Computed values

tetragonal ordered Ba0.5Sr0.5Hf0.5Zr0.5O3 (P4/nmm) (+1.5% shear strain between [001] and [110]) was studied in GGA-PBEsol, where its mean nearest-neighbour distance equals 2.225 Å, its shortest Zr–X distance (X in the first shell) equals 2.052 Å and its maximum distance from Zr to its first-shell neighbors equals 2.111 Å.